When the Mn-Pt-Cu-Zn compound MnPtCuZn in F-43m, no. 216 is calculated with r2SCAN, the 450 nm reflectance is 56 %, the 550 nm reflectance is 51 %, the 633 nm reflectance is 59 % and the 650 nm reflectance is 59 %.
We ran r2SCAN on the Mg-Cu-Zn compound Mg3Cu2Zn7 in R-3m, no. 166 and found that its 450 nm reflectance is 74 %, its 550 nm reflectance is 72 %, its 633 nm reflectance is 77 % and its 650 nm reflectance is 77 %.
When Sc8C3O3N in R-3m, no. 166 is calculated with r2SCAN, the 450 nm reflectance is 34 %, the 550 nm reflectance is 31 %, the 633 nm reflectance is 28 % and the 650 nm reflectance is 27 %.
We ran r2SCAN on Ba2Ag3Sn5 in P-4m2 and found that its 450 nm reflectance is 59 %, its 550 nm reflectance is 59 %, its 633 nm reflectance is 60 % and its 650 nm reflectance is 60 %.
We ran r2SCAN on LaBN in Cmcm, no. 63 and found that its 450 nm reflectance is 25 %, its 550 nm reflectance is 31 %, its 633 nm reflectance is 36 % and its 650 nm reflectance is 37 %.
We ran r2SCAN on the Sc-Pt-Ag-In compound Sc4PtAg2In in R-3m, no. 166 and found that its 450 nm reflectance is 39 %, its 550 nm reflectance is 43 %, its 633 nm reflectance is 44 % and its 650 nm reflectance is 44 %.
We ran r2SCAN on the Ba-Rh-Ir-Ga compound Ba2RhIrGa6 in C2/m, no. 12 and found that its 450 nm reflectance is 54 %, its 550 nm reflectance is 54 %, its 633 nm reflectance is 53 % and its 650 nm reflectance is 52 %.
We ran r2SCAN on scandium cobalt silicide (ScCo3Si7) in R-3c, no. 167 and found that its 450 nm reflectance is 48 %, its 550 nm reflectance is 53 %, its 633 nm reflectance is 53 % and its 650 nm reflectance is 52 %.
When nickel palladium antimonide (Ni2PdSb) in Pmmn, no. 59 is calculated with r2SCAN, the 450 nm reflectance is 44 %, the 550 nm reflectance is 50 %, the 633 nm reflectance is 51 % and the 650 nm reflectance is 52 %.
When the Sc-Pd-Ga compound Sc2PdGa in P4/mmm, no. 123 is calculated with r2SCAN, the 450 nm reflectance is 43 %, the 550 nm reflectance is 46 %, the 633 nm reflectance is 53 % and the 650 nm reflectance is 54 %.
We ran r2SCAN on the Sr-Mg-Zn compound SrMgZn2 in P6_3/mmc, no. 194 and found that its 450 nm reflectance is 55 %, its 550 nm reflectance is 56 %, its 633 nm reflectance is 62 % and its 650 nm reflectance is 62 %.
When the Sr-Ag-Au compound SrAg3Au in Cmcm, no. 63 is calculated with r2SCAN, the 450 nm reflectance is 59 %, the 550 nm reflectance is 70 %, the 633 nm reflectance is 67 % and the 650 nm reflectance is 65 %.